Computed values

formula	symmetry	system	theory	remark	static ε_r
C6H4F4Br2As2	P-1	-	r2SCAN+D3(BJ)-ATM	-	3.3
SrHfTeO6	P312	-	PBEsol	-	10.8
Li6UO6	R-3m	+2% biaxial strain in the (0001) plane	r2SCAN+D4	-	6.8
KHgSe	C2/m	on the lattice of KHgS	PBEsol	doubtful	13.7
YGaN2	P3m1	-	PBEsol	-	13.2
NaInSe2	R-3m	on the lattice of NaInS2	PBEsol	-	13.4
AlB2N3	Cmc21	-	PBEsol	-	9.0
SnMg2F6	P-62m	-0.5% uniaxial strain along [0001]	PBEsol	-	13.0
wurtzite GeC	P63mc	-1.5% biaxial strain in the (0001) plane	PBEsol	-	10.7
LuSbO4	I4_1/amd	-	PBEsol	-	13.0
Rb3NbO8	I-42m	-	r2SCAN	-	8.2
Li2ThAs2	P-3m1	-	PBEsol	doubtful	21.8